compound & space group & case & theory & remark & net spin on all the Hf atoms [electrons] & net spin on all the O atoms [electrons] & net spin on all the Sc atoms [electrons] & net spin on all the Si atoms [electrons] \\
\hline
monoclinic HfO$_2$ & P2$_1$/c & Sc$_{Hf}$–Si$_{Hf}$, spin-1/2 center with charge 0 and roughly C1 symmetry & PBEsol on HSE06 geometries & a lower, rearranged state exists & -0.01 & 1.01 & 0.00 & 0.00 \\